Simulation summary

Calculations on a Zn atom (bonded to 3 O; 3.64 Å from the defect) at an O vacancy (charge 0; the missing O was bonded to 1 In and 1 Ga; nearest metals In at 1.6 Å, Ga at 1.6 Å, In at 3.2 Å, Zn at 3.6 Å and Ga at 3.8 Å) in low-density amorphous InGaZnO4 (4.75 g/cm³) with r2SCAN (remark: such values missed their lab check; a learned potential made the glass) yield a quadrupole coupling C_Q of ⁶⁷Zn of 51.0 MHz and a field-gradient asymmetry η of 0.49.